r2SCAN+D3(BJ)-ATM run on Ti₇Al (Fm3̄m) finished: DOS near E_F (about ±0.4 eV) = 1.358 states/eV per atom
PBEsol run on Ta₂CrFe (Fm3̄m), Ni-on-Fe substitution (Ni_Fe), 1 in 8 finished: DOS near E_F (about ±0.4 eV) = 0.693 states/eV per atom, electron spin polarization in an energy window around E_F = 2.69 %, M_tot per cell = 1.318 μB, highest spin moment of any atom = 0.446 μB
PBEsol run on TlGe3SbTe5 (Cm), neutral Tl interstitial, 30-atom cell, from the pure elements finished: defect formation energy = 1.17 eV
PBEsol run on Sc3Sn3Si2 (P-62m) finished: atomic volume = 20.5 A^3/atom
PBEsol run on Fe₈Zn (I4/mmm) finished: softest optical mode frequency at q = 0 (negative if unstable) = 107.2 1/cm
r2SCAN run on LaRhSn (P6̄2m) finished: atomic volume = 23.0 A^3/atom
r2SCAN+rVV10 run on WPt5Zn4 (P4/mmm) finished: atomic volume = 14.2 A^3/atom
r2SCAN run on Ti2W3N5 (P-6m2), O substituting for N (site 2 of 3), 1 in 20 finished: a-axis lattice constant = 2.863 Å, length of lattice vector c = 14.04 Å, average distance from the impurity site to the 6 nearest atoms = 2.190 Å, ΔV/V (per-atom volumes) = 0.084 %
rMS-RPBEl run on Hf₃Ge₂ (P4/mbm), Ca-on-Hf substitution (Ca_Hf) (4-fold site), 1 in 18 finished: DOS near E_F (about ±0.4 eV) = 0.619 states/eV per atom
AM05 run on SnSi₁₁ (P31m), neutral vacancy on the Si sublattice (V_Si) (site 5 of 5), 36-atom cell (remark: doubtful) finished: M_tot per cell = 0.250 μB, highest spin moment of any atom = 0.041 μB
r2SCAN run on TiNb (Pm-3m), (110) surface, 9.1 Å film finished: γ_surf = 1.95 J/m²
HSE12s run on FeIr₂ (C2/m), (100) surface plane, 14.0 Å film (remark: not the ground state) finished: net spin moment = 1.49 μ_B/atom
HSE12s run on La₂Ru₃CoGa₄ (C222), Ir-on-Ru substitution (Ir_Ru) (site 2 of 3), 1 in 9 (remark: doubtful: the average over energy may be far from the value at the Fermi level itself, and can even change the other way) finished: DOS near E_F (about ±0.4 eV) = 0.335 states/eV per atom
r2SCAN+rVV10 run on CoPt₂Ni (Pmm2), (110) surface plane, 4.3 Å film finished: electron work function = 5.40 eV
HSE06 run on Y₄Zn₃Al (R3̄m), Mg-on-Zn substitution (Mg_Zn) (site 2 of 2), 16.7% Mg finished: DOS near E_F (about ±0.4 eV) = 0.578 states/eV per atom
BEEF-vdW run on YZr₃N₄ (Pm3̄m) finished: DOS near E_F (about ±0.4 eV) = 0.308 states/eV per atom
r2SCAN+SOC run on Sc₅BiTe₄ (C2/m), Se-on-Te substitution (Se_Te) (site 1 of 2), 1 in 12 finished: DOS near E_F (about ±0.4 eV) = 0.646 states/eV per atom
PBEsol run on K2Li2RhO4 (C2/m), Se substituting for O (3-fold site), 1 in 16 finished: substitution energy E_sub = 2.71 eV
r2SCAN+rVV10 run on AgS₂ (Fmmm), isolated sheet, 2 layers finished: E_vac − E_VBM = 5.52 eV
r2SCAN+rVV10 run on WMoS₃Se (Pm), isolated sheet, 1 layer (remark: doubtful) finished: electron affinity χ = 4.20 eV
PBEsol run on SrMo₈C₉ (R3m), far pair (remark: doubtful: the cell, or its vacuum, may be too small for this result) finished: pair interaction energy E_int (negative values indicate attraction) = -0.708 eV
MACE-MPA-0 (machine-learned potential) run on V₄Pd₃ (P6/mmm) finished: polycrystalline shear modulus in the Voigt-Reuss-Hill approximation = 76.85 GPa, Young's modulus E in the Hill approximation = 200.3 GPa, stiffness matrix element C11 = 331.6 GPa, stiffness matrix element C12 = 123.9 GPa, stiffness matrix element C13 = 87.55 GPa, stiffness matrix element C33 = 276.6 GPa
PBEsol run on Ta2Mo (I4/mmm), (110) surface, 6.8 Å film finished: γ_surf = 2.89 J/m²
PBEsol run on Lu₂S₂Te (Immm), (010) surface plane, 13.1 Å film finished: γ_surf = 0.46 J/m²
HSE06 run on MnFePdNi (P3m1), (11-20) surface, 6.4 Å film (remark: doubtful) finished: electron work function = 4.04 eV
N12 run on AgCuF₆ (P312), neutral interstitial Ag (Agᵢ), 24-atom cell finished: M_tot per cell = 1.004 μB, highest spin moment of any atom = 0.493 μB
N12 run on hexagonal perovskite Ba₃LaRu₂O₉, S-on-O substitution (S_O) (6-fold site), 1 in 18 (remark: doubtful: the moment doesn't fit the electron count, so bands are partly filled on this k-mesh) finished: M_tot per cell = 5.828 μB, highest spin moment of any atom = 0.940 μB
WC run on SrRuGe₃ (I4mm) finished: DOS near E_F (about ±0.2 eV) = 0.572 states/eV per atom
PBEsol run on In₂Al₄As₃Sb₃ (P3m1), neutral Al antisite on the Sb site (Al_Sb) (site 2 of 3), 48-atom cell, from the pure elements (remark: doubtful) finished: defect formation energy = 2.12 eV
r2SCAN+rVV10 run on Ga₅Al₂As₇ (Imm2), neutral vacancy on the Ga sublattice (V_Ga) (site 1 of 3), 28-atom cell (remark: doubtful: the moment doesn't fit the electron count, so bands are partly filled on this k-mesh) finished: M_tot per cell = 0.778 μB, highest spin moment of any atom = 0.179 μB
MACE-MPA-0 (machine-learned potential) run on Cs₄RhO₄ (C2/m) finished: atomic volume = 25.9 A^3/atom
HISS run on Pb₂CdO₂I₂, N-on-O substitution (N_O) in a sheet, 1 in 10 finished: E_vac − E_VBM = 6.46 eV